When Zr2Ru5SiB2 (space group P4/mbm) is calculated with r2SCAN, harmonic, the lowest optical phonon at Γ (negative if imaginary) by r2SCAN is 85 cm⁻¹, the highest phonon at Γ without the LO shift by r2SCAN is 620 cm⁻¹, the lowest phonon among the waves that double the cell (negative if imaginary) by r2SCAN is 61 cm⁻¹, the most imaginary phonon (negative, or 0 if there is none) by r2SCAN is 0 cm⁻¹, the top of the phonon spectrum by r2SCAN is 623 cm⁻¹ and the mean phonon frequency by r2SCAN is 262 cm⁻¹.
We ran r2SCAN, harmonic on Sc3InO (space group Pm-3m) and found that its lowest optical phonon at Γ (negative if imaginary) by r2SCAN is 153 cm⁻¹, its highest phonon at Γ without the LO shift by r2SCAN is 450 cm⁻¹, its lowest phonon among the waves that double the cell (negative if imaginary) by r2SCAN is 102 cm⁻¹, its most imaginary phonon (negative, or 0 if there is none) by r2SCAN is 0 cm⁻¹, its top of the phonon spectrum by r2SCAN is 450 cm⁻¹ and its mean phonon frequency by r2SCAN is 224 cm⁻¹.